DFT results

## CoF₃ (cobalt(III) fluoride) (P4₂/mnm)
r2SCANh results
net spin moment: 0.0 μB per atom

## antifluorite potassium monoxide (Fm3̄m)
DFT-PBE results
net spin moment: 0.0 μB per atom

## K₂NiCoCl₆ (P3̄m1)
r2SCAN+U+rVV10 results
net spin moment: 0.0 μB per atom

## MnO₂ (manganese(IV) oxide) (Pbcn)
r2SCAN+U results
net spin moment: 0.0 μB per atom